MACE-MPA-0 (machine-learned potential) predicts that CaMg2Au2 (I4/mmm) has an atomic volume of 22.8 Å³/atom. rev-vdW-DF2 gives AuAs (P-3m1, No. 164) a DOS within ~0.2 eV of E_F of 0.391 states/eV per atom. r2SCAN+D3(BJ) gives H4SnNCl3 (R3, No. 146) (at 4.5 GPa) an atomic volume of 16.4 Å³/atom. HSE06 predicts that ordered Cs0.2Rb0.8I0.2Cl0.8 (Imm2, No. 44) has a formation energy of -1.99 eV atom⁻¹.